First-principles data

crystal & symmetry & theory & result \\
\hline
Cs$_{4}$Pa$_{3}$O$_{10}$ & I4/mmm & r2SCAN & average on-site force constant of Cs 57 N/m; average on-site force constant of Pa 385 N/m; average on-site force constant of O 98 N/m \\
Zn$_{2}$MnTeO$_{6}$ & C2/c & r2SCAN+U & average on-site force constant of Zn 174 N/m; average on-site force constant of Mn 149 N/m; average on-site force constant of Te 714 N/m; average on-site force constant of O 227 N/m \\
Bi$_{3}$Mn$_{4}$O$_{12}$(NO$_{3}$) (bismuth manganese oxynitrate) & P312 & r2SCAN+U+rVV10 & average on-site force constant of Bi 201 N/m; average on-site force constant of Mn 475 N/m; average on-site force constant of N 906 N/m; average on-site force constant of O 253 N/m \\
Li$_{2}$BaMg(PO$_{4}$)$_{2}$ & P$\bar{3}$ & r2SCAN & average on-site force constant of Li 67 N/m; average on-site force constant of Ba 129 N/m; average on-site force constant of Mg 145 N/m; average on-site force constant of P 1021 N/m; average on-site force constant of O 329 N/m \\
Mg$_{2}$MnTaO$_{6}$ & P1 & r2SCAN+U & average on-site force constant of Mg 168 N/m; average on-site force constant of Mn 301 N/m; average on-site force constant of Ta 511 N/m; average on-site force constant of O 218 N/m \\
Mn$_{2}$FeNbO$_{6}$ & R3 & r2SCAN+U & average on-site force constant of Mn 138 N/m; average on-site force constant of Fe 225 N/m; average on-site force constant of Nb 448 N/m; average on-site force constant of O 184 N/m \\
Sm$_{2}$SnS$_{5}$ & Pbam & r2SCAN & average on-site force constant of Sm 122 N/m; average on-site force constant of Sn 161 N/m; average on-site force constant of S 113 N/m \\
LaAgTe$_{2}$ & P2$_{1}$/c & r2SCAN+rVV10 & average on-site force constant of Ag 54 N/m; average on-site force constant of La 81 N/m; average on-site force constant of Te 87 N/m \\
Ca3PI3 & I4132 & r2SCAN+rVV10 & average on-site force constant of Ca 73 N/m; average on-site force constant of P 105 N/m; average on-site force constant of I 48 N/m \\
NiRhTeO$_{6}$ & P4$_{2}$nm & r2SCAN+U & average on-site force constant of Ni 236 N/m; average on-site force constant of Rh 567 N/m; average on-site force constant of Te 531 N/m; average on-site force constant of O 236 N/m \\
Al$_{2}$VO$_{5}$ & Cmcm & r2SCAN+U & average on-site force constant of Al 319 N/m; average on-site force constant of V 461 N/m; average on-site force constant of O 276 N/m \\
SrRh$_{2}$(SeO$_{3}$)$_{4}$ & P2/m & r2SCAN & average on-site force constant of Sr 92 N/m; average on-site force constant of Rh 495 N/m; average on-site force constant of Se 505 N/m; average on-site force constant of O 237 N/m \\
Sr$_{2}$ZnGe$_{2}$O$_{7}$ & P$\bar{4}$2$_{1}$m & r2SCAN & average on-site force constant of Sr 100 N/m; average on-site force constant of Zn 200 N/m; average on-site force constant of Ge 601 N/m; average on-site force constant of O 238 N/m \\
Mg$_{2}$VO$_{3}$(PO$_{4}$) & Cm & r2SCAN & average on-site force constant of Mg 140 N/m; average on-site force constant of V 785 N/m; average on-site force constant of P 984 N/m; average on-site force constant of O 316 N/m \\
Ag2ScInSe4 & I-4 & r2SCAN+rVV10 & average on-site force constant of Ag 48 N/m; average on-site force constant of Sc 156 N/m; average on-site force constant of In 137 N/m; average on-site force constant of Se 116 N/m \\
LiPdGaF$_{6}$ & P$\bar{3}$1c & r2SCAN & average on-site force constant of Li 60 N/m; average on-site force constant of Pd 207 N/m; average on-site force constant of Ga 368 N/m; average on-site force constant of F 130 N/m \\
Y5Nb2O12 & C2/m & r2SCAN & average on-site force constant of Y 217 N/m; average on-site force constant of Nb 432 N/m; average on-site force constant of O 184 N/m \\
CrMoSe$_{4}$ & P$\bar{6}$m2 & r2SCAN+rVV10 & average on-site force constant of Cr 206 N/m; average on-site force constant of Mo 349 N/m; average on-site force constant of Se 160 N/m \\
Mn$_{3}$CrO$_{8}$ & P6$_{3}$mc & r2SCAN+U & average on-site force constant of Mn 451 N/m; average on-site force constant of Cr 344 N/m; average on-site force constant of O 240 N/m \\
TaP (tantalum phosphide) & I4$_{1}$md & r2SCAN & average on-site force constant of Ta 296 N/m; average on-site force constant of P 242 N/m \\
Ti$_{3}$Cu$_{3}$O & Fd$\bar{3}$m & r2SCAN & average on-site force constant of Ti 151 N/m; average on-site force constant of Cu 131 N/m; average on-site force constant of O 196 N/m \\
Bi$_{4}$V$_{2}$O$_{11}$ & P$\bar{1}$ & r2SCAN & average on-site force constant of Bi 166 N/m; average on-site force constant of V 747 N/m; average on-site force constant of O 183 N/m \\
Cu$_{2}$GaAlSe$_{2}$S$_{2}$ & C2 & r2SCAN & average on-site force constant of Cu 62 N/m; average on-site force constant of Ga 164 N/m; average on-site force constant of Al 182 N/m; average on-site force constant of Se 157 N/m; average on-site force constant of S 160 N/m \\
Nb$_{4}$Co$_{2}$C & Fd$\bar{3}$m & r2SCAN & average on-site force constant of Nb 216 N/m; average on-site force constant of Co 111 N/m; average on-site force constant of C 260 N/m \\